Ir₂Pt (010) (Cmcm, #63), film thickness 11.6 Å; HSE12s; electronic density of states near the Fermi level (within about 0.2 eV) 0.763 states/eV per atom
Y₃AuZn₂ (P4/mmm, #123); WC; electronic density of states near the Fermi level (within about 0.2 eV) 0.827 states/eV per atom
4Hb-tantalum disulphide, two-dimensional (2D) nanosheet, layer count 3; HISS+SOC; electronic density of states near the Fermi level (within about 0.2 eV) 0.404 states/eV per atom
Sc₂AsS (112̄0) (R3̄m, #166), film thickness 5.6 Å; r2SCAN; electronic density of states near the Fermi level (within about 0.2 eV) 0.388 states/eV per atom